{"compound": "HfPdCuIn", "space_group": "F-43m", "system": "ε_biax = +3% in the (110) plane", "method": "SevenNet-l3i5 (machine-learned potential)", "volume [Å³/atom]": 18}